DFT results

When Co2CuBe3 (space group P4/mmm, tetragonal) (without spin polarization) is calculated with r²SCAN, the D_calc is 6.54 g/cm3, the cohesion energy is 4.32 eV atom⁻¹ and the density of states at the Fermi level is 0.31 per eV per atom.